Q: What does r²SCAN give for Ir₈Li₃ZnGe₄ (No. 139)?
A: The ΔHf is -0.2 eV atom⁻¹.

Q: What does vdW-DF3-opt2 give for WNb3C2N2 (P3m1)?
A: The ΔHf is -0.8 eV atom⁻¹.

Task: estimate the PBEsol result for LaPtGaN (No. 129).
Answer: ΔHf -1.1 eV atom⁻¹

Q: What does MS1 give for Ta₃WTi₂C₆ (No. 164) (remark: doubtful: it includes the strain energy of another functional's geometry)?
A: The ΔHf is -0.5 eV atom⁻¹.